{"compound": "Fe3As", "space_group": "Pm-3n, No. 223", "system": "neutral iron-site vacancy (VFe), periodic cell with 32 atoms", "method": "r2SCAN+rVV10", "DOS within ~0.4 eV of EF [states/eV per atom]": 0.566, "spin polarization ratio near the Fermi energy [%]": -37.19, "net μ_spin per cell [μB]": 60.65, "maximum local spin moment [μB]": 2.843}
{"compound": "Na3NbSe4(0 0 1)", "space_group": "I-43m, No. 217", "system": "18.4 Å thick layer", "method": "PBEsol", "E_vac − E_CBM [eV]": 4.4}
{"compound": "YCu4As2", "space_group": "P4_2/mnm, No. 136", "method": "N12", "DOS within ~0.4 eV of EF [states/eV per atom]": 0.265}
{"compound": "RuCoNi", "space_group": "C2/m", "system": "(100) surface, 10.5 Å film", "method": "HSE06", "magnetic moment per atom [μ_B/atom]": 1.6}
{"compound": "In4Sb4Se3S", "space_group": "Cm, No. 8", "method": "OFR2", "average electron effective mass [m_e]": 0.40}
{"compound": "Ti5Ni4Pd2Al", "space_group": "Imm2, No. 44", "method": "OFR2", "DOS within ~0.4 eV of EF [states/eV per atom]": 0.908, "spin polarization ratio near the Fermi energy [%]": 9.29, "maximum local spin moment [μB]": 0.704}
{"compound": "LuAu3", "system": "(100) film, about 7 Å thick", "method": "r²SCAN", "computed electronic band gap [eV]": 0.0}
{"compound": "CsSrBiBr6(11-20)", "space_group": "P312, No. 149", "system": "7.6 Å thick layer", "method": "HISS", "computed electronic band gap [eV]": 4.6}
{"compound": "Hf6Ta2Si2GeC", "space_group": "C2, No. 5", "method": "r²SCAN", "transverse sound velocity vt of the polycrystalline aggregate [km s⁻¹]": 3.047, "elastic-constant Debye temperature TD [K]": 389.9}
{"compound": "BaRhIn2", "space_group": "Cmcm, No. 63", "method": "r²SCAN", "DOS within ~0.2 eV of EF [states/eV per atom]": 0.478}
{"compound": "CoIrGe2", "space_group": "P2_1, No. 4", "method": "PBEsol", "DOS within ~0.4 eV of EF [states/eV per atom]": 0.529, "excess enthalpy over a mechanical mixture of P213 CoGe and P213 IrGe [meV atom⁻¹]": 12.24}
{"compound": "Ca2Pd2Bi(1 0 0)", "space_group": "C2/c, No. 15", "system": "19.4 Å thick layer", "method": "r2SCAN+SOC", "DOS within ~0.2 eV of EF [states/eV per atom]": 0.296}
{"compound": "Ga2Te5", "space_group": "I4/m", "system": "Mg substituting for Te (4-fold site), 1 in 40", "method": "PBEsol", "substitutional energy [eV]": -1.1}
{"compound": "Sc2Mn2Fe3CoC2", "space_group": "Fmmm, No. 69", "method": "HSE12", "DOS within ~0.4 eV of EF [states/eV per atom]": 0.230, "spin polarization ratio near the Fermi energy [%]": -20.66, "maximum local spin moment [μB]": 3.287}
{"compound": "Pt3Te2Se", "space_group": "R32, No. 155", "method": "r²SCAN", "DOS within ~0.4 eV of EF [states/eV per atom]": 0.542}
{"compound": "Y3PdCu2(1 1 0)", "space_group": "P4/mmm, No. 123", "system": "9.7 Å thick layer", "method": "mBEEF", "DOS within ~0.2 eV of EF [states/eV per atom]": 0.825}